First-principles data

Formula  Space group  Case  Theory  Remark  Highest phonon wavenumber at q = 0 (without LO–TO splitting) [cm^-1]
AuAlSTe  R3m  -  PET-OMAD-S (machine-learned potential)  without LO-TO splitting  485
Hg2Nb2O7  Fd-3m  +1% equibiaxial strain in (001), other strain components zero  MACE-MPA-0 (machine-learned potential)  without LO-TO splitting  798